When interstitial Al in C [Fd-3m] (charge +2, 1 unpaired electron, no free-carrier scattering, 1e20 defects/cm³) is calculated with r2SCAN + T-matrix and Boltzmann transport (remark: this method missed its lab check on dopants that give free carriers; leaves out scattering by the defect's spin or reorientation), the lattice thermal conductivity at 300 K (free paths limited by boundaries to 20 nm) is 55.2 W/(m K), the lattice thermal conductivity at 300 K (free paths limited by boundaries to 100 nm) is 126 W/(m K) and the lattice thermal conductivity at 300 K (free paths limited by boundaries to 1000 nm) is 233 W/(m K). When gaseous PtMe2 (name: dimethylplatinum) is calculated with ωB97M-V//ωB97X-D3(BJ), the change in the cation's energy on relaxing from the neutral's geometry is -0.03 eV. When the surface reaction Al(CH3)2BrCl* + TiBr3* ⟶ Ti(CH3)Br3* + Al(CH3)BrCl* on the Al-terminated Al3Ti(110) slab is calculated with optB88-vdW//rev-vdW-DF2 (remark: this method puts whole depositions too far uphill; the program warned about an electronic state), the reaction energy (each species adsorbed separately) is -0.45 eV. When an O vacancy with added N near the interface of amorphous Al2O3 on amorphous InGa3Zn2O8 (0.4 Å into the amorphous Al2O3 from interface 2) is calculated with r2SCAN (remark: one site in one model; includes a wider rearrangement of the stack; not checked against measurements), the binding energy (positive if bound) relative to a free N atom (charge +1 before and after) is 5.64 eV.